Calculated properties

Compound & Space group & experiment & Theory & Result \\
\hline
MgIn$_2$Se$_2$S$_2$ & R$\bar{3}$m, no. 166 & - & HSE06+D3 & calculated least direct gap 2.25 eV; calculated band gap with spin-orbit coupling 2.19 eV; density 4.61 g/cm³; energy above competing phases 13 meV/atom \\
IrSbS & Pca21 & IrSbS (pyrite type, P213): density = 10.45 g/cm³ (298 K, ordered, X-ray density) & hybrid DFT (HSE06) & calculated least direct gap 2.36 eV; density 10.44 g/cm³; energy above competing phases -117 meV/atom \\
4H-SiC & P63mc & SiC (3C, F-43m): smallest direct gap = 6.0 eV (298 K) & hybrid DFT (HSE06) & calculated least direct gap 4.38 eV \\
ordered CuIn$_{0.5}$Al$_{0.5}$Se$_2$ & I$\bar{4}$, no. 82 & - & hybrid DFT (HSE06) & calculated least direct gap 1.51 eV; calculated band gap with spin-orbit coupling 1.43 eV \\